| Crystal | System | Method | Remark | Hydrogen/deuterium rate ratio of the forward reaction at 125 °C | Hydrogen/deuterium rate ratio of the forward reaction at 400 °C | Ratio of reverse rate constants for H and D, k$_{r}$(H)/k$_{r}$(D), at 125 °C | Ratio of reverse rate constants for H and D, k$_{r}$(H)/k$_{r}$(D), at 400 °C |
|---|---|---|---|---|---|---|---|
| Si$_{0.75}$Ge$_{0.25}$(001)/SiO$_{2}$ interface with Si$_{0.75}$Ge$_{0.25}$ pseudomorphically strained to Si | Si dangling bond (backed by two Si and one Ge, a centre of the Pb family) near the interface, 0.9 Å into the Si0.75Ge0.25 from interface 1, total charge 0, reaction: Si• + H2S → Si-SH + H | r2SCAN + harmonic transition-state theory | one path at one site in one model; the released atom ends up bonded, not free; only H's modes are counted, with one too many at the saddle; no tunnelling; not checked against measurements | 2.2 | 1.5 | 1.8 | 1.3 |